Si(100)-(2×1):H with one H per dimer atom, tricarbonyl(trimethylenemethane)ruthenium adsorbed, 1.18 nm² cell
functional: transition-state theory on ωB97M-V//r²SCAN+rVV10
remark: not checked against measurements
lg(k_des/s⁻¹), molecular desorption, T = 150 °C: 12.4